r2SCAN gives Ac₂ScInS₆ in P2₁/c a per-atom electron population of the occupied Sc(3d) states of 1.6, a per-atom electron population of the occupied In(5s) states of 0.8, a barycentre of the filled part of the In 5s band referenced to the valence band edge Ev of -6.32 eV, a per-atom electron population of the occupied In(5p) states of 1.5, a per-atom electron population of the occupied Ac(6d) states of 1.7 and a per-atom electron population of the occupied Ac(5f) states of 0.5. r²SCAN+rVV10 predicts that C₃₂H₁₆CuF₁₂N₈Sb₂ in P1̄ has a per-atom electron population of the occupied C(2p) states of 2.6, a band center ε_2p − EF of occupied C states of -5.42 eV, a per-atom electron population of the occupied N(2p) states of 3.6, a band center ε_2p − EF of occupied N states of -4.71 eV, a per-atom electron population of the occupied H(1s) states of 0.7 and a band center ε_1s − EF of occupied H states of -6.00 eV.